Calculations on an O atom (bonded to 3 In; 3.02 Å from the defect) at interstitial H (charge -1; as H on metal; nearest metals In at 1.9 Å, Ga at 2.4 Å, In at 2.6 Å, Ga at 2.9 Å and In at 3.0 Å) in In-Ga-O in the amorphous phase (In:Ga at. ratio 2:1) with DFT-r2SCAN (remark: not checked against measurements; a learned potential made the glass; usually not the lowest form at this charge; without the cell's charged background, about 0.2 eV higher per unit of positive charge; with the core hole its sign may differ) yield an initial-state contribution to the O 1s binding energy shift from the average over O atoms in the defect-free film of -0.59 eV and an O 1s binding energy shift without final-state effects, relative to the same atom in the absence of the defect of -0.18 eV.
With HISS, we obtain for a cadmium-for-silicon substitution in β-silicon nitride (net magnetization 2 μB (q = 0), 1 μB (q = -1)) (remark: the spin is unsure; such values missed their lab check) a vertical optical emission energy, conduction band to defect, charge 0 before capture of 4.58 eV, a vertical absorption energy for exciting an electron from the defect at charge -1 to the conduction band of 6.29 eV, a vertical PL energy, valence band hole captured by the defect at q = -1 of 0.34 eV and an E_abs for hole photoemission to the valence band from q = 0 (vertical) of 2.04 eV.
Calculations on Zn solute substituting for Ni at the edge dislocation with Burgers vector 1/2⟨110⟩ in Ni (nickel) in Fm3̄m (1/2⟨110⟩(111) slip system, dislocation line along ⟨112⟩, one defect every 8.7 Å along the dislocation) with RPBE (remark: the same calculation in r2SCAN missed its lab check) yield an E_b to the dislocation, positive if attractive of 0.19 eV.
Calculations on a manganese-for-silicon substitution in zinc-blende GeSi (under the most favourable growth conditions for the dopant, Δμ_Mn = -0.83 eV and Δμ_Si = 0 eV relative to the elemental phases) with r2SCAN with HSE06 band edges (remark: not converged with the cell's size; a lower state may be missing; not checked against measurements) yield an E_form at the VBM (q = +1) of 2.39 eV.